DFT results

- Y3In2Te6 (C2/m): r2SCAN+rVV10 Drude plasma energy ħΩ_p 1.88 eV, root-mean-square Fermi velocity 3.56 ×10⁵ m/s, ρλ 53.1 ×10⁻¹⁶ Ω m², ω_p,min 1.61 eV, highest plasma frequency ω_p in any direction 2.10 eV, product of resistivity and electron mean free path along the most favourable axis 40.6 ×10⁻¹⁶ Ω m²